First-principles data

Q: What does r2SCAN with HSE06 band edges give for a missing As atom in Ba3(AsO4)2 (barium orthoarsenate) (R-3m)?
A: The unpaired electrons (charge -4) is 1.